formula  system  theory  remark  E_rel of the parent bulk at equal strain (ref. unstrained bulk m-phase, P21/c) [meV per cation]
vacuum-separated ZrO₂ (100) slab containing 8 cation planes and constructed from the tetragonal structure (space group P42/nmc)  +1.5% biaxially strained bare slab, indexed to a 3.6 × 3.6 × 5.2 Å cell  LDA on r²SCAN+rVV10 geometries  not checked against measurements  93.0